Calculated properties

Calculations on K2MnBr2F4 [C2/m, #12] with r2SCAN+U yield a calculated density of 3.19 g/cm^3.

Calculations on HfIrGe [P-62m, #189] with DFT-PBEsol yield a calculated density of 15.20 g/cm^3 and a total density of states (TDOS) at EF of 0.62 per eV per atom.

Calculations on Ti2B2H [R-3m, #166] (no spin) with DFT-r2SCAN yield a calculated density of 4.42 g/cm^3, a cohesive energy of 5.64 eV per atom and a total density of states (TDOS) at EF of 0.564 per eV per atom.

Calculations on RbIClF [Cm, #8] with r2SCAN+rVV10 yield a calculated density of 3.52 g/cm^3, an energy relative to competing phases of 53 meV atom⁻¹ and a cohesive energy of 2.76 eV per atom.

Calculations on BaLuBiS4 [Pnma, #62] with DFT-PBEsol yield a calculated density of 6.13 g/cm^3.

When Mn5C2 (C2/c) is measured, the density is 7.36 g/cm³ (X-ray). Calculations on Mn5C2 [C2/c] with DFT-r2SCAN yield a calculated density of 6.85 g/cm^3, an energy relative to competing phases of 78 meV atom⁻¹, a cohesive energy of 4.48 eV per atom and a total density of states (TDOS) at EF of 0.37 per eV per atom.

With r2SCAN+rVV10, we obtain for caesium selenocyanate (CsSeCN) [P4/nmm, #129] a calculated density of 3.42 g/cm^3, an energy relative to competing phases of 160 meV atom⁻¹ and a cohesive energy of 4.44 eV per atom.

When Ni3Sn2S2 (R-3m) is measured, the density is 6.97 g/cm³ (rhombohedral, calculated from X-ray cell). Calculations on shandite Ni3Sn2S2 with r2SCAN+rVV10 yield a calculated density of 7.08 g/cm^3, an energy relative to competing phases of 3 meV atom⁻¹, a cohesive energy of 4.39 eV per atom and a total density of states (TDOS) at EF of 0.40 per eV per atom.

In the lab, YN (Fm-3m) shows a density of 5.9 g/cm³. Calculations on rock-salt yttrium(III) nitride with DFT-PBEsol yield a calculated density of 5.97 g/cm^3.

Calculations on NbNi2Si2 [I4/mmm, #139] with DFT-r2SCAN yield a calculated density of 6.93 g/cm^3, an energy relative to competing phases of 43 meV atom⁻¹, a cohesive energy of 5.61 eV per atom and a total density of states (TDOS) at EF of 0.50 per eV per atom.

Calculations on ZrH2O [P63/mmc, #194] with vdW-DF3-opt2 yield a calculated density of 5.15 g/cm^3, an energy relative to competing phases of 164 meV atom⁻¹ and a total density of states (TDOS) at EF of 0.04 per eV per atom.

Calculations on NaAlMoO5 [Cc, #9] with DFT-r2SCAN yield a calculated density of 3.75 g/cm^3, an energy relative to competing phases of 74 meV atom⁻¹ and a cohesive energy of 5.54 eV per atom.